r²SCAN predicts that AgNiO2 (C2/m) has a largest {hkl} Wulff area fraction of 65 %.
r²SCAN predicts that a neutral missing nitrogen atom (V(N)) in orthorhombic YAlN2 (No. 62) (N-rich) has a ΔEf of 3.61 eV.
a fit to the RPA's screening (on r2SCAN's bands) gives monoclinic NaBa4Lu3H6O6 (No. 14) a reciprocal screening length of 1.29 Å⁻¹.
RPBE predicts that the (0001) facet of hexagonal Sc2Os3Ga (No. 194) (slab: large) has a N adsorption energy (RPBE) of -0.63 eV, an O adsorption energy (RPBE) of -0.89 eV and a RPBE adsorption energy of N relative to that of O of 0.26 eV.
HSE06 gives triclinic Cd16Ga15SbO16N16 (No. 1) a magnetization M of 0.00 μB/atom.
HSE06 with spin-orbit coupling where it matters, at 300 K predicts that monoclinic BaAgCuGeS4 (No. 5) (carriers: holes) has a m*_DOS,h (HSE06) of 0.63 mₑ.
r2SCAN+U gives Y7Cu16TiO32 (P1) a formation energy of -1.90 eV/atom.
HSE06 gives rhombohedral Sr2Ca4OF10 (No. 166) a calculated VBM–CBM gap of 6.37 eV.
r²SCAN predicts that orthorhombic IrSn2Sb (No. 64) has a formation energy of -0.07 eV/atom.
r2SCAN+rVV10 gives the (211) facet of tetragonal K5(CN2)2Br (No. 139) (remark: may be polar) a surface energy of 0.52 J m-2.
r²SCAN predicts that Ra2P2S6 (P21/c) has a G-modulus of 13 GPa and an elastic modulus (E) of 32 GPa.
r²SCAN predicts that LaCuS2 (P21/c) has a density ρ of 5.33 g/cm³ and a cohesive energy of 5.13 eV/atom. Experimentally, LaCuS2 (P21/c) has a density of 5.3 g/cm³ (monoclinic, single crystal, X-ray density).
r2SCAN+rVV10 gives the (103) facet of tetragonal Li2Hg3Cd6SnTe4Se8 (No. 81) a surface energy of 0.42 J m-2.
r²SCAN predicts that the (100) facet of orthorhombic ZnSeO3 (No. 61) has a surface energy of 0.33 J m-2.
r²SCAN predicts that orthorhombic Ac3BC2N (No. 63) has a calculated VBM–CBM gap of 0.00 eV.
r²SCAN gives trigonal Ti6NbV7S26 (No. 147) (remark: the magnetic order is undecided) a largest atom-resolved magnetic moment of 1.62 μB, a μ_0M_s of 0.17 T, an abs(P(EF)) of 91 % and a min(E_non-FM) − EFM of 0.2 meV per magnetic atom.
r2SCAN+rVV10 gives a neutral missing selenium atom (V(Se)) in rhombohedral Ge4TeSe3 (No. 160) (Se-rich) a ΔEf of 1.88 eV.
r²SCAN gives a neutral missing selenium atom (V(Se)) in tetragonal NaSr4GeSe4 (No. 81) (Se-rich) a ΔEf of 4.94 eV.
derived from HSE06, and from the study of self-trapping (r2SCAN, with the carrier's self-interaction removed), with any spin-orbit correction predicts that Al3H4F5 (C2/c) has a calculated energy gap, corrected for any spin-orbit coupling, minus the depth of the self-trapped hole (STH) state measured from the VBM of 2.10 eV.
r²SCAN gives rhombohedral Al12Ge (No. 148) a magnetization M of 0.00 μB/atom.
HSE06 predicts that ScBO3 (C2/c) has a calculated Eg^dir of 6.29 eV.
r²SCAN predicts that rhombohedral Cs2CaHgF6 (No. 146) has a magnetization M of 0.00 μB/atom.
r²SCAN predicts that trigonal TaNbC (No. 156) has a logarithmic moment ω_log of the Eliashberg spectral function at the r2SCAN level of 21.8 meV and a r2SCAN product λ⟨ω²⟩ of EPC constant and mean square phonon frequency of 258 meV².
r²SCAN gives the (101) facet of orthorhombic ZrMnAl (No. 63) a surface energy of 1.92 J m-2.